DFT results

(111) Cs$_{8}$Hg$_{7}$TiH$_{8}$F$_{48}$ surface (Cm, monoclinic) by DFT-r2SCAN -> surface energy 0.15 J/m²
(11$\bar{2}$0) NbW$_{8}$ surface (R$\bar{3}$, rhombohedral) by DFT-r2SCAN -> surface energy 3.65 J/m²